Calculated properties

At the HSE06 on r²SCAN geometries level, an O atom (bonded to 2 In and 2 Ga; 3.06 Å from the defect) at an O vacancy (charge 0; the missing O was bonded to 1 In, 1 Ga and 1 Zn; nearest metals In at 1.4 Å, Ga at 1.6 Å, Zn at 2.3 Å, Zn at 2.8 Å and Zn at 3.0 Å) in amorphous InGaZnO4 (remark: such values missed their lab check; a learned potential made the glass) shows a quadrupole coupling C_Q of ¹⁷O of -1.90 MHz.